DFT results

| crystal | case | theory | remark | result |
|---|---|---|---|---|
| H-transfer step from adsorbed CNH₂ to the W(110) surface, CNH₂* → CNH* + H* | - | r²SCAN+rVV10//rev-vdW-DF2 | not checked against measurements | Δ_rE for separately adsorbed species -0.79 eV |
| surface decomposition of Ni(CH₂CHCH₂)* to Ni(CH₂CCH₂)* + H* on the Si termination of NiSi₂(111) | - | RPBE//rev-vdW-DF2 | this method puts whole depositions too far uphill | Δ_rE for separately adsorbed species 0.88 eV |
| amorphous Al2O3 with 7.2 F per nm² | reaction MoO2Cl2 → MoO2Cl* + Cl* at a full inhibitor layer of aniline (bound by aniline → aniline*; 0.9 per nm²), 1.11 nm² cell | HSE06-D3(BJ)//r²SCAN+rVV10 | not checked against measurements; in the adsorbed product the ligand only bridges to the surface; one patch of a glass that a learned potential made; the slab has a lower form | reaction energy to the adsorbed products, relative to the separated reactants -0.69 eV |
| amorphous Si3N4 with 4.3 NH2 and 4.3 NH per nm² | etch step (*N)2(*NH)Si(NH2) + H2O(g) → (*N)2(*NH)Si(OH) + NH3(g) (H2O replacing NH2), at the Si that starts bonded to N at 1.71, N at 1.71, N at 1.81 and N at 1.85 Å, whose 1.71 Å bond breaks, 1.16 nm² cell | HSE06-D3(BJ)//r²SCAN+rVV10 | not checked against measurements; its edge-sharing tetrahedra may be unusually reactive; one patch of a glass that a learned potential made; one site of one small amorphous model; other bonds change too; the surface is metastable, as it has a lower form | ΔE_rxn with reactants and products at infinite separation -0.07 eV; final-state energy relative to the separated reactants (products still adsorbed) -0.64 eV |
| wurtzite CoO(0001) with 5.7 bridging OH per nm² (a model of cobalt's native oxide) | reaction [C2H3O2]* + HfCl4 → Cl* + [C2H3O2]HfCl3* at a full inhibitor layer of acetic acid (bound by AcOH + OH* → C2H3O2* + H2O; 5.7 per nm²), less one molecule per cell,, 1.40 nm² cell | optB88-vdW//r²SCAN+rVV10 | not checked against measurements; other bonds change too; this method nearly closes the oxide's gap | reaction energy to the adsorbed products, relative to the separated reactants -1.54 eV |
| amorphous-phase Hf₂Si₂O₅N₂ | reaction Hf-N + NH3 → Hf-NH2 + H-N of one molecule with one Hf-N bond, at one 2.01 Å bond picked for a low transition state and for a low product, with the attacked Hf bonded to 4 O and 2 N, and the leaving N to 2 Si and 1 Hf at angles of 121° and 138° to the bond | PBE0-D3(BJ) on r²SCAN+rVV10 geometries | the same calculation in r2SCAN+rVV10 missed its lab check on reaction energies; a learned potential made the glass; other bonds change too; the search is unsure in glasses with a metal; the attacked bond doesn't fully break | reaction energy relative to the gas-phase molecule and the pristine glass (negative = exothermic) -1.55 eV |
| otherwise clean Si(001)-2×1, strained by −3.0% in its plane | reaction SiH2* → SiH* + H* (decomposition of an adsorbed fragment; the group's H moves to a surface Si atom that is bonded to its site) bridging neighbouring atoms of two dimers in one row (Si and Si), 2.22 nm² cell | rev-vdW-DF2//r²SCAN+rVV10 | not checked against measurements | reaction energy to the product, at the best site found -0.61 eV |
| the reaction Ir(chd)* + O* → Ir* + cyclo[CH(O)CHCH2CH2CHCH]* on Ir(211) | chd: 1,3-cyclohexadiene | rev-vdW-DF2 | this method puts whole depositions too far uphill | Δ_rE for separately adsorbed species 1.43 eV |
| dissociation of Al(N(CH₃)₂)2(acac)* into Al(N(CH₃)₂)(acac)* and N(CH₃)₂* on Al/Rh-terminated RhAl(110) | acac: acetylacetonate | rev-vdW-DF2 | this method puts whole depositions too far uphill | Δ_rE for separately adsorbed species -0.38 eV |
| reaction SiN(C(CH3)(NCH3))(CH3)* → Me-amd* + Si* on Si-terminated CoSi2(111) | Me-amd: N,N'-dimethylacetamidinate | RPBE//rev-vdW-DF2 | not checked against measurements | Δ_rE for separately adsorbed species 0.79 eV |
| COOH* → CO* + OH* on N/Ti-terminated TiN(100) | - | optB88-vdW//rev-vdW-DF2 | not checked against measurements | Δ_rE for separately adsorbed species -0.48 eV |
| Ru(0001) (clean surface) | reaction HfCp2Cl2 → Hf(C5H5)2Cl* + Cl* (HfCp2Cl2 = dichlorobis(cyclopentadienyl)hafnium) at a full inhibitor layer of bis(dimethylamino)dimethylsilane (bound by SiMe2(NMe2)2 → SiC6H17N2* + ½ H2; 1.9 per nm²), less one molecule per cell,, A = 1.57 nm² per cell | rev-vdW-DF2//r²SCAN+rVV10 | not checked against measurements | reaction energy to the adsorbed products, relative to the separated reactants -0.65 eV |
| H-transfer step from adsorbed CF₃CHO to the Rh(111) surface, CF₃CHO* → CF₃CO* + H* | - | rev-vdW-DF2 | not checked against measurements | Δ_rE for separately adsorbed species -0.45 eV |
| (0001) surface of GaN, hydrogen-terminated away from the reaction site | reaction CH3* + H* → CH2* + H2(g) (elimination from an adsorbed fragment; the group's H leaves with the other site's H) at two neighbouring top atoms (Ga-CH3 and Ga-H), 0.75 ML H coverage, 1.05 nm² surface cell | r²SCAN+rVV10 | not checked against measurements | ΔE_rxn (separated products) 1.97 eV; ΔE_r at the best site identified, products at infinite separation 1.85 eV; ΔE_rxn (adsorbed products, before desorption) 1.86 eV; desorption energy of the gas-phase product 0.12 eV |
| Al(CH₂CHCH₂)(C₂H₅)* → Al(CH₂CHCH₂)* + C₂H₅* on Al/Ir-terminated IrAl(110) | - | optB88-vdW//rev-vdW-DF2 | this method puts whole depositions too far uphill | Δ_rE for separately adsorbed species 0.40 eV |
| SiHF₂_ads → SiF₂_ads + H_ads on silicon-terminated tetragonal MoSi₂(112) | - | RPBE//rev-vdW-DF2 | not checked against measurements | Δ_rE for separately adsorbed species -0.01 eV |